Ga dangling bond (backed by three N) after H addition, near the interface of Si₃N₄ on the polar faces of GaN, 0.6 Å into the GaN from interface 1, the Ga face, (0001), of GaN against Si3N4; r²SCAN (remark: one site in one model; the defect moves or rebonds away from this site; a lower structure may be missing; not checked against measurements); binding energy (positive if bound) relative to interstitial H 4.9 Å into the GaN (Fermi level at the CBM of GaN): 2.03 eV